DFT results

Calculations on AuNa₃O (#221) with r2SCAN+rVV10 yield a pressure coefficient of the mean refractive index of 12.98 10⁻³ per GPa, a highest photoelastic stress coefficient of 22.1 per TPa, a highest AO figure of merit for longitudinal acoustic waves of 19.72 10⁻¹⁵ s³/kg and a max. Brillouin FOM (n⁷p²/ρv) of 150.6 10⁻⁹ m² s/kg.
With r2SCAN, from the Fermi surface, we obtain for AsTe₂Zr₂ (#166) an average plasma frequency of 3.69 eV.